DFT results

Compound & Space group & Method & ⟨V$_{Bader}$⟩(La) [Å3] & ⟨V$_{Bader}$⟩(Mg) [Å3] & ⟨V$_{Bader}$⟩(Rh) [Å3] \\
\hline
rhombohedral La$_3$MgRh$_8$ & R3m, #160 & DFT (r2SCAN) & 19.5 & 6.6 & 19.1 \\